Formula  Space group  Case  Theory  Remark  Result  expt.
ordered Ga₀.₈Al₀.₂P(100) slab  Imm2, No. 44  7.8 Å film  r²SCAN  -  valence band maximum below the vacuum level 5.70 eV  -
Fe1 H6 Sr2(111) slab  Fm3̄m, No. 225  8.6 Å film  GGA-PBEsol  doubtful  electron affinity 1.11 eV  -
Bi1 Sb1 Te3  R3m, No. 160  free-standing 2D crystal, 3 layers  HSE06@PBE  doubtful  valence band maximum below the vacuum level 4.86 eV  -
HfMoSe3Te  P3m1  neutral Te-on-Mo antisite, 24-atom cell  GGA-PBE  -  D(E) averaged from about 0.4 eV below to about 0.4 eV above EF 0.551 states/eV per atom  -
ordered In₀.₆Al₀.₄As  R3m, No. 160  lead substitutional on indium (site 2 of 3), 1 in 12  r²SCAN  -  length of lattice vector a 4.204 angstrom; lattice parameter c 51.89 angstrom; mean dopant–neighbour distance over the 4 closest atoms 2.751 angstrom; per-atom volume change ΔV/V0 1.192 %  -
Cr1 Hf1 N3 Nb1(112̄0) slab  P3m1, No. 156  7.9 Å film  r²SCAN  doubtful  work function Φ 3.47 eV  -
γ-iron(110) slab  -  4.9 Å film  EAM (force field)  -  specific surface energy 2.38 J/m²  Fe (γ, Fm-3m): mean surface energy = 2.15 J/m² (high temperature, printed temperature unit doubtful)
Al1 Cd1 In1 O4(112̄0) slab  R3m, No. 160  6.6 Å film  PBE+D3  doubtful: it includes the strain energy of another functional's geometry  specific surface energy 1.12 J/m²  -
Al1 B1 N2(010) slab  Cm, No. 8  6.7 Å film  GGA-PBE  doubtful: it includes the strain energy of another functional's geometry  specific surface energy 1.97 J/m²  -
S2 Se1 Zn3  P2₁, No. 4  -  GGA-PBEsol  -  length of lattice vector a 5.455 angstrom; b-axis lattice constant 5.453 angstrom; lattice parameter c 8.610 angstrom  -
C1 N1 Ti1 V1  R3m, No. 160  -  LDA  doubtful: it includes the strain energy of another functional's geometry  heat of formation -1.26 eV atom⁻¹  -
Ge1 Ni1 Pd1  P4/nmm, No. 129  cobalt substitutional on nickel, 25% Co  optB88-vdW  -  D(E) averaged from about 0.4 eV below to about 0.4 eV above EF 0.277 states/eV per atom  -
La1 Lu1 N2  P4/mmm, No. 123  -  PET-OMat-S+D3(BJ) (machine-learned potential)  doubtful: the cell and its end members may not have kept one structure  energy of mixing ΔE_mix (reference states: LuN and LaN, both in space group Fm3̄m) 171.5 meV/atom  -
hexagonal close-packed palladium(101̄0) slab  -  9.4 Å film  revPBE  -  D(E) averaged from about 0.2 eV below to about 0.2 eV above EF 1.649 states/eV per atom  -
ordered Zr₀.₅Ti₀.₅Ge(112̄0) slab  P6̄m2, No. 187  4.0 Å film  GGA-PBEsol  -  D(E) averaged from about 0.2 eV below to about 0.2 eV above EF 1.061 states/eV per atom  -
ordered TaAs₀.₅P₀.₅  Imm2, No. 44  -  optB86b-vdW  -  D(E) averaged from about 0.2 eV below to about 0.2 eV above EF 0.140 states/eV per atom  -
LaY2LuO6  P3m1  (11-20) surface, 7.4 Å film  HSE06@PBE  -  electron affinity 1.24 eV  -
L1₂-ordered AgPd₃  -  -  GGA-PBE  doubtful: it includes the strain energy of another functional's geometry  mixing energy relative to Ag and Pd in the Fm3̄m structure -22.62 meV/atom  -
ordered Sn₀.₅Ge₀.₅S₀.₅Te₀.₅(112̄0) slab  R3m, No. 160  8.3 Å film  HSE06@PBE  -  computed minimum direct band gap 1.190 eV  -
Ge1 S1 Sb2 Te3  R3m, No. 160  free-standing 2D crystal, 2 layers  LDA  -  cleavage energy Ecl 0.45 J/m²  -
ordered Ge₀.₃₇₅Si₀.₆₂₅  Cmm2, No. 35  neutral silicon-on-germanium antisite (next to 1 Ge and 3 Si), 32-atom cell  PBE0@PBE  -  computed largest Eg near the Fermi energy 1.533 eV; computed energy gap between occupied and unoccupied states 1.533 eV  -
Al₂CO (aluminum monoxycarbide)  P6̄m2, No. 187  (112̄0) surface plane, 6.9 Å film  r²SCAN  doubtful: it includes the strain energy of another functional's geometry  specific surface energy 1.36 J/m²  -
Cd3MgZn4S5Se3  Cm  -  PET-MAD-S 1.6 (machine-learned potential)  -  heat of formation -0.96 eV atom⁻¹  -
ordered AgAl₀.₅Ga₀.₅Te₂  I4̄, No. 82  -  PW91  -  volume per atom 32.0 Å³ per atom  -
InGa3As3Sb  Cm  -  MACE-MPA-0 (machine-learned potential)  -  heat of formation -0.24 eV atom⁻¹  -
O10 Ti1 V2 W1  Pmn2₁, No. 31  -  r2SCAN+rVV10  doubtful  hole effective mass mh* harmonically averaged over directions 2.156 mₑ  -
AgCoAl  I4mm  (100) surface, 5.8 Å film  GGA-PBEsol  -  work function Φ 4.29 eV  -
VFeCoSi  F-43m  -  GGA-PBE  -  length of lattice vector a 5.650 angstrom; ρ 7.139 g/cm^3; nearest-neighbor distance averaged over all atoms 2.446 angstrom; smallest interatomic separation 2.446 angstrom  -
Al1 Ga2 N3(010) slab  Imm2, No. 44  18.9 Å film  GGA-PBEsol  -  nearest-neighbor distance averaged over all atoms 1.896 angstrom; z_max − z_min of the slab's atomic positions 17.30 angstrom; smallest interatomic separation 1.838 angstrom  -
Al1 Na1 Si1  P4/nmm, No. 129  neutral sodium-on-aluminum antisite, 24-atom cell, from the pure elements  LDA  doubtful: it includes the strain energy of another functional's geometry  E_f 1.34 eV  -
Cu1 Ti1(112̄0) slab  P6̄m2, No. 187  4.1 Å film  GGA-PBE  -  specific surface energy 1.52 J/m²  -
NaTl-type lithium aluminide  -  -  PW91  -  D(E) averaged from about 0.4 eV below to about 0.4 eV above EF 0.182 states/eV per atom  -